{"formula": "Zr substituting for Al at the Σ5 (310)[001] symmetric tilt grain boundary in θ-CuAl2", "case": "one solute atom per 0.91 nm²", "xc": "PBEsol", "remark": "not checked against measurements", "solute segregation energy to the energetically preferred site from a substitutional site in bulk CuAl₂ (negative if bound) [eV]": -0.62}